Au4Br3IS4 (P1, No. 1)
functional: optB86b-vdW
remark: doubtful: it includes the strain energy of another functional's geometry
formation energy referenced to the P-1 phases of AuSBr and AuSI: -0.024 meV atom⁻¹

Au2S2IBr (P1)
functional: optB86b-vdW
remark: doubtful: it includes the strain energy of another functional's geometry
formation energy referenced to the P-1 phases of AuSBr and AuSI: -3.001 meV atom⁻¹